Calculated properties

Mn-decorated bcc Mo Σ11(113)[1-10] symmetric tilt GB, solute coverage of 1.01 nm⁻² by PBEsol (remark: the same calculation in r2SCAN missed its lab check) -> impurity segregation energy at its preferred segregation site, relative to its preferred site in bulk molybdenum (negative if bound) -1.17 eV